Sc3Pd5 [No. 65] by DFT-r2SCAN → nearest neighbours (Sc–Pd) 2.67 Å, nearest neighbours (Pd–Pd) 2.78 Å
NiPdPtCu [No. 99] by DFT-r2SCAN → nearest neighbours (Ni–Pt) 2.59 Å, nearest neighbours (Ni–Pd) 2.60 Å, nearest neighbours (Pd–Cu) 2.63 Å
TaSbSe4 [No. 12] by r²SCAN+rVV10 → nearest neighbours (Ta–Se) 2.56 Å, nearest neighbours (Sb–Se) 2.78 Å
K3SrAm2O6 [No. 12] by DFT-r2SCAN → nearest neighbours (Am–O) 2.28 Å, nearest neighbours (Sr–O) 2.52 Å, nearest neighbours (K–O) 2.71 Å
KGaCl4 [No. 52] by r²SCAN+rVV10 → nearest neighbours (Ga–Cl) 2.19 Å, nearest neighbours (K–Cl) 3.18 Å
LiYbSb [Pnma] by DFT-r2SCAN → nearest neighbours (Li–Sb) 2.76 Å, nearest neighbours (Yb–Sb) 3.16 Å
CsCrP2Se5S2 [No. 5] by r²SCAN+rVV10 → nearest neighbours (P–S) 2.02 Å, nearest neighbours (P–Se) 2.19 Å, nearest neighbours (Cr–S) 2.44 Å, nearest neighbours (Cs–Se) 3.59 Å
SrLaCuGaO5 [No. 9] by DFT-r2SCAN → nearest neighbours (Ga–O) 1.81 Å, nearest neighbours (Cu–O) 1.93 Å, nearest neighbours (La–O) 2.46 Å, nearest neighbours (Sr–O) 2.53 Å
V2Ni4Pt3 [No. 2] by DFT-r2SCAN → nearest neighbours (Ni–Ni) 2.51 Å, nearest neighbours (V–Pt) 2.52 Å, nearest neighbours (Ni–Pt) 2.58 Å
AgGaGeTe4 [No. 82] by r²SCAN+rVV10 → nearest neighbours (Ge–Te) 2.61 Å, nearest neighbours (Ga–Te) 2.64 Å, nearest neighbours (Ag–Te) 2.77 Å
Au4InSnSb2 [No. 139] by DFT-r2SCAN → nearest neighbours (Au–In) 2.84 Å, nearest neighbours (Au–Sb) 2.84 Å, nearest neighbours (Au–Sn) 2.84 Å
RaBiO2Br [No. 63] by r²SCAN+rVV10 → nearest neighbours (Bi–O) 2.20 Å, nearest neighbours (Ra–O) 2.74 Å, nearest neighbours (Ra–Br) 3.42 Å